DFT results

Compound & Symmetry & System & Functional & Remark & Result \\
\hline
zinc blende GaN with Mg on 25% of the cation sites and Zr on 25% of the cation sites & - & stress-free, one quasi-random Ga24Mg12Zr12N48 cell & HSE06 on r²SCAN+rVV10 geometries & not checked against measurements & valence band top measured from that of the wurtzite phase, using anion alignment -0.10 eV; CBM relative to wurtzite CBM (aligned at the anions) -0.42 eV \\
the reaction TiBr3* → TiBr2* + Br* on Si-terminated C49-TiSi2(021) (axes a < c < b) & - & - & optB88-vdW//rev-vdW-DF2 & this method puts whole depositions too far uphill; the surface itself rearranges & reaction energy for separately adsorbed reactants and products -0.06 eV \\
rock salt Al0.75Sc0.25N with Lu on 8.33% of the cation sites & - & stress-free, one quasi-random Al32Sc12Lu4N48 cell & HSE06 on r²SCAN+rVV10 geometries & this method missed its lab check & computed bandgap energy (counting any defect levels) 2.36 eV \\
AlMe3 adsorbed on dried amorphous SiO2, with strained, exposed Si and 1.4 free OH per nm² & - & molecular adsorbate, areal density 0.69 nm⁻² & RPA@PBEsol//r²SCAN+rVV10 & not checked against measurements; partly dissociated, with a bond stretched by over 18%; one small patch, and a learned potential made the glass; counts from the monomer, though the vapour can be largely dimers; the surface is metastable, as it has a lower form; at best metastable, as a reacted form is lower in r2SCAN+rVV10 & E_ad (negative values indicate attraction to the surface) -1.28 eV \\
Si0.5Ge0.5(001)-(2×1) at the Si in-plane lattice parameter (ε = −2.0%), otherwise clean & - & reaction H* + H* → H2(g) (recombinative desorption) at neighbouring atoms of two dimers in one row (Ge-H and Ge-H), 2.36 nm² supercell & transition-state theory on r²SCAN+rVV10 & this method missed its lab check on barriers; a state with two lone dangling bonds may have a lower, spin-polarized form; one random arrangement of the alloy & log10 of the rate constant in s⁻¹ at 400 °C 3.3; log10 of the rate constant in s⁻¹ at 600 °C 5.6; log10 of the rate constant in s⁻¹ at 800 °C 7.0; log10 of the rate constant in s⁻¹ at 1000 °C 8.0 \\
Zr(MeCp)2Me(OMe) adsorbed on hydroxylated α-Al2O3(0001), with 15.3 bridging OH per nm² & - & molecular adsorbate, areal density 0.73 nm⁻² & r²SCAN+rVV10 & - & surface preparation energy (distortion to the adsorption geometry) 0.03 eV; E_def(adsorbate) 0.12 eV; ΔE_int of the deformed adsorbate and slab -1.14 eV; E_ads,nl (nonlocal dispersion part of the adsorption energy) -0.67 eV \\
(-111)-oriented monoclinic HfO2 after surface hydroxylation (2.3 × 10¹⁴ terminal and 2.3 × 10¹⁴ bridging OH groups/cm²) & - & C atom (bonded to 3 H and Hf) of intact adsorbed Hf(MeCp)2Me(OMe), at a coverage of 0.76/nm² & r²SCAN on r²SCAN+rVV10 geometries & - & Q_Bader of C (ground state) -0.35 e; Bader charge of C with the core hole (hole charge included) -1.19 e; gain in QTAIM electron population of the adsorbate due to the core hole (exaggerates the charge transfer) 0.10 \\
bare AlN(10-10) & - & N atom (in C2H6N; bonded to 2 C, and to Al of the surface) of the adsorbed product of the step Hf(NMe2)4 → Hf(NMe2)3* + NMe2*, coverage 1.08 per nm² & PBEsol ΔSCF on r²SCAN+rVV10 geometries & not checked against measurements; the product may have lower forms & N 1s XPS chemical shift vs. N bonded to 2 C and one Hf in gaseous tetrakis(dimethylamido)hafnium -0.22 eV \\
CoSi2 & Fm-3m, cubic & substrate-free layer, 0.71 nm thick, parallel to the (100) plane, 5 atomic layers, Si-terminated on both sides, ordered Cl adlayer of 7.1 atoms/nm² on the top surface, T = 300 K, transport along [001] & RPBE on rescaled r²SCAN geometries & not checked against measurements & conductance per unit width in the ballistic limit 7.08 G₀/nm; Sharvin conductance per unit cross section G_Sh/A 0.765 ×10¹⁵ S/m²; specific ballistic conductance (G/A) divided by its bulk value 0.971; σ/σ_bulk (same constant τ) 0.718; ballistic conductance normalized to the clean-film value in the same crystallographic direction 1.03 \\
gaseous Zn(C2H5)(hfac) & - & 10 Pa in 100 Pa of N2, hfac: hexafluoroacetylacetonate & unimolecular rate theory on CCSD(T)//PBE0-D3(BJ) & the same calculation in ωB97M-V missed its lab check on main-group rates & log10 of the total first-order rate constant for one-step unimolecular decomposition, in s⁻¹, at 100 °C -15.2; log10 of the total first-order rate constant for one-step unimolecular decomposition, in s⁻¹, at 200 °C -9.3; log10 of the total first-order rate constant for one-step unimolecular decomposition, in s⁻¹, at 300 °C -5.5; log10 of the total first-order rate constant for one-step unimolecular decomposition, in s⁻¹, at 400 °C -2.6; temperature for a total one-step unimolecular decomposition rate of 0.01 s⁻¹ 425 °C \\
gas-phase dissociative electron attachment e⁻ + CH3CF=CH2 → CH2=CF + CH3⁻ & - & parent molecule: 2-fluoropropene & PBE0-D3(BJ)//ωB97X-D3(BJ) & not checked against measurements & thermochemical onset at 0 K 4.52 eV \\
Ge & Fd-3m, cubic & (100) biaxial tension, equal in-plane strains, zero out-of-plane normal stress & r²SCAN & - & length of the most stretched Ge–Ge bond at 19% biaxial strain 2.637 Å; length of the most stretched Ge–Ge bond at 20% biaxial strain 2.638 Å \\
wurtzite GaN co-doped with Ca (8.33% of cation sites) and Hf (8.33% of cation sites) & - & (0001) film, -2% biaxial strain, one Ga40Ca4Hf4N48 SQS, single-domain & LDA & the same calculation in r2SCAN+rVV10 missed its lab check & effective piezoelectric coefficient d33,f of a clamped film along the film normal 2.28 pm/V \\
CH3C(C)C(CH)(CH3)O(ads) on Ru(0001) & - & - & RPBE//rev-vdW-DF2 & the same calculation in rev-vdW-DF2 missed its lab check & formation energy E_f with respect to gaseous CH4, H2O and H2 7.46 eV \\
Ga-Zn-O in the amorphous phase (Ga:Zn at. ratio 5:1) & - & Ga atom (bonded to 5 O at 1.87 to 1.99 Å), quenched sample no. 2, free of defects & LAK on r²SCAN geometries & such values missed their lab check; a learned potential made the glass & nuclear quadrupole coupling constant C_Q of ⁷¹Ga -14.0 MHz \\
substrate-free Hf0.5Zr0.5O2 film 6 cation layers thick, cut parallel to the (-111) plane of the monoclinic P21/c crystal & - & Hf and Zr in alternate planes, bare, doped with 1 Ge for Hf per 44 Å² cell, dopants in the middle layers & r²SCAN+rVV10 & not checked against measurements; the k-mesh can miss a band edge & ionization energy averaged over both surfaces 6.83 eV; electron affinity averaged over both surfaces 3.15 eV; computed bandgap energy (counting any surface states) 3.69 eV \\
orthorhombic Pca2₁ Hf0.5Zr0.5O2 & - & biaxially strained (0%) (001) film, one Hf16Zr16O64 special quasi-random supercell, monodomain state, direction 1 the long axis and direction 3 the polar axis, with P measured from fluorite & GGA-PBEsol & not checked against measurements & piezoelectric stress constant e33 -1.44 C/m2; piezoelectric stress constant e31 -1.54 C/m2; piezoelectric stress constant e32 -1.58 C/m2; piezoelectric stress constant e15 -0.24 C/m2; piezoelectric stress constant e24 0.73 C/m2 \\
Ga-doped wurtzite Al0.83Sc0.17N with Ga on 8.33% of cation sites & - & zero pressure, one Al36Sc8Ga4N48 SQS & r²SCAN+rVV10 & - & lattice constant a 3.184 Å; cell parameter c 5.023 Å \\
an isolated pair of neutral He and Al atoms & - & lowest electronic state found, the interaction energy over the bare nuclei's repulsion & scalar-relativistic r²SCAN & not checked against measurements & screening function at r = 1.2 Å 0.0144; screening function at r = 1.3 Å 0.0108; screening function at r = 1.4 Å 0.00841; screening function at r = 1.5 Å 0.00669; screening function at r = 1.6 Å 0.00543; screening function at r = 1.8 Å 0.00370 \\
Si nitride Si-N bond cleavage by F⁻ (Si(NHSiH3)3-NH2 cluster, water as solvent) & - & 3 added explicit waters, c(etchant) = 1 mol/L, along the associative path & PBE0-D3(BJ)/SMD//B3LYP-D4 & this method missed its lab check; in ωB97M-V/SMD it lies below a neighboring minimum, so is no barrier from that side & ΔG of TS2 vs. separated reactants (H transfer, 25 °C) 39.1 kJ/mol \\
In in place of one Rh atom 2.2 Å below the Rh(111) surface & - & - & BEEF-vdW on rescaled rev-vdW-DF2 geometries & the same calculation in rev-vdW-DF2 missed its lab check on pure metals & formation energy of substitutional In at the Rh site relative to InH3(g) − 3/2 H2(g) and Rh(s) -2.40 eV; solute segregation energy (zero at the corresponding site 4.3 Å deep, negative where this site is more stable) -0.23 eV \\
dissociative ionization of gaseous MoHF into MoH + F⁺ + 2 e⁻ by electron impact & - & - & r²SCAN-D4//ωB97X-D3(BJ) & not checked against measurements & thermochemical onset at 0 K 22.58 eV \\
gas-phase dissociative electron attachment e⁻ + GeCl3(OPh) → GeCl2(OPh) + Cl⁻ & - & - & r²SCAN-D4//ωB97X-D3(BJ) & not checked against measurements & thermochemical onset at 0 K 0.17 eV \\
pristine wurtzite ZnO(10-10) & - & surface Zn atom (bonded to 3 O, and to N of the adsorbate; 0.2 Å above the adsorbate-free surface's top heavy atom) beside the adsorbed product of the step Hf(NMe2)3* → Hf(NMe2)2* + NMe2* (earlier: Hf(NMe2)4 dissociates at its bond to NMe2), at a coverage of 0.75/nm² & HSE06 ΔSCF on r²SCAN+rVV10 geometries & its lab check passed, but had no case like this; the product may have lower forms & Zn 2p3/2 chemical shift referenced to the substrate's own Zn 2p3/2 line 0.88 eV \\